First-principles data

Formula; Case; Theory; Remark; Result
bare Pt(111); one impact of a neutral 6.8 eV Xe atom, incident at 45° from the normal, on a line that passes 0.89 Å from Pt at the top and 1.11 Å from Pt at the top, slab at 0 K, depths below the host's highest atom, negative above it; r2SCAN molecular dynamics; one trajectory, not a mean; "potential energy change at 118.7 fs 3.35 eV; potential energy change at 141.7 fs 1.64 eV; potential energy change at 200.7 fs 1.83 eV; potential energy change at 229.4 fs 2.11 eV; potential energy change at 258.1 fs 1.85 eV; potential energy change at 315.9 fs 1.47 eV"
fluorinated monoclinic HfO2(001), with 7.6 bridging F per nm²; recoil ejection of O from the surface, kick along the outward normal to the O atom, which has 2 O-Hf bonds to the surface and lies 0.21 Å below the highest atom, 1.06 nm² cell at 0 K, one trajectory after a recoil of 10.74 eV; r2SCAN molecular dynamics; -; potential energy change at 65.53 fs 9.64 eV
monolayer of MoS2; one impact of a neutral 5 eV Cl atom, incident along the normal, aimed at a point 0.1 Å from the highest Mo atom, on a line that passes 1.77 Å from S at the top and 1.80 Å from S at the top, slab at 0 K, depths below the host's highest atom, negative above it; r2SCAN molecular dynamics; one trajectory, not a mean; "potential energy change at 1.3 fs -0.29 eV; potential energy change at 13 fs -0.35 eV; potential energy change at 24.8 fs 0.19 eV; potential energy change at 40.9 fs 2.89 eV; potential energy change at 47.2 fs 3.64 eV; potential energy change at 75.6 fs 2.77 eV"
Cl-Si(100)(2×1) with one Si-Cl bond on each dimer atom; one impact of a neutral 15 eV Ar atom, incident along the normal, aimed at a point 0.1 Å from the middle of the widest gap between the top atoms, on a line that passes 1.90 Å from Si 1.2 Å below the top and 0.15 Å from Si 2.5 Å below the top, slab at 0 K, depths below the host's highest atom, negative above it; r2SCAN molecular dynamics; "the total energy wasn't well conserved; one trajectory, not a mean"; "potential energy change at 533.4 fs 7.42 eV; potential energy change at 575.4 fs 7.75 eV"
amorphous SiO2 with 4.1 Si-CH3 per nm²; recoil ejection of O from the surface, kick along the outward normal to the O atom, which has 2 O-Si bonds to the surface and lies 1.86 Å below the highest atom, 1.45 nm² cell at 0 K, one trajectory after a recoil of 10.5 eV; r2SCAN molecular dynamics; a learned potential made the glass; "potential energy change at 86.98 fs 9.40 eV; potential energy change at 107.98 fs 9.47 eV; potential energy change at 127.48 fs 9.15 eV"
clean W(100); one impact of a neutral 8 eV He atom, incident along the normal, on a line that passes 0.77 Å from W at the top and 1.23 Å from W 1.5 Å below the top, slab at 0 K, depths below the host's highest atom, negative above it; r2SCAN molecular dynamics; one trajectory, not a mean; potential energy change at 93.2 fs 0.30 eV
slab of Si₀.₅Ge₀.₅(100)-(2×1) with each dimer atom capped by a single H and HF subsequently added at an areal density of 0.8 nm⁻²; recoil ejection of F from the surface, kick along the outward normal to the F atom, which has 1 F-Si bond to the surface and lies 0.76 Å below the highest atom, 1.22 nm² cell at 0 K, one trajectory after a recoil of 8.212 eV; r2SCAN molecular dynamics; -; "potential energy change at 6 fs 0.82 eV; potential energy change at 12.54 fs 2.17 eV; potential energy change at 18.66 fs 3.22 eV; potential energy change at 27.06 fs 4.31 eV; potential energy change at 37.56 fs 5.21 eV; potential energy change at 49.56 fs 5.84 eV"
clean Cu(111); one impact of a neutral 25 eV H atom, incident along the normal, aimed at a point 0.1 Å from the highest Cu atom, on a line that passes 0.10 Å from Cu at the top and 1.36 Å from Cu 2.1 Å below the top, slab at 0 K, depths below the host's highest atom, negative above it; r2SCAN molecular dynamics; "the pseudopotentials make the closest collision's repulsion too high; one trajectory, not a mean; leaves out the loss to the electrons, which may be larger"; "potential energy change at 5.3 fs -1.96 eV; potential energy change at 6.2 fs -0.85 eV; potential energy change at 46.5 fs 0.95 eV"
restructured amorphous Si₃N₄ with fluorine and NH; recoil ejection of H from the surface, kick along the outward normal to the H atom, which has 1 H-N bond to the surface and is outermost, 1.16 nm² cell at 0 K, one trajectory after a recoil of 5.804 eV; r2SCAN molecular dynamics; a learned potential made the glass; "potential energy change at 1.71 fs 1.81 eV; potential energy change at 4 fs 3.98 eV; potential energy change at 9.06 fs 5.05 eV; potential energy change at 15.49 fs 5.09 eV; potential energy change at 22.61 fs 5.07 eV"
clean Mo(211); recoil ejection of Mo from the surface, kick along the outward normal to the Mo atom, which has 8 Mo-Mo bonds to the surface and is outermost, 0.97 nm² cell at 0 K, one trajectory after a recoil of 7.444 eV; r2SCAN molecular dynamics; -; "potential energy change at 160.73 fs 6.52 eV; potential energy change at 208.73 fs 6.73 eV"